{"formula": "h-BN", "sg": "P63/mmc", "case": "B on N's site next to Mg on B's site, at the measured lattice, charge +2, spin 1/2, about Cs symmetry, nucleus: B with 3 N at 1.43 to 1.54 Å, 2.45 Å from the atom with the most spin", "xc": "HSE", "nuclear quadrupole coupling constant of ¹¹B [MHz]": 3.58, "asymmetry parameter η": 0.51, "spin-up minus spin-down electron count in the atom's Voronoi cell [electrons]": 0.037, "net s-electron spin within the atom's projector augmented-wave sphere [electrons]": 0.002, "p-projected spin magnetization within the atom's PAW sphere [electrons]": 0.007}